Formula	Case	Theory	Remark	Binding energy (positive if bound) relative to 3 separate atoms of interstitial H 8.4 Å into the Si (Fermi level at the CBM of Si) [eV]
a Si vacancy with added 3 H near the interface of Si2N2O on Si(001)	3.5 Å into the Si from interface 1	DFT-HSE06	one site in one model; includes a wider rearrangement of the stack; not checked against measurements	7.09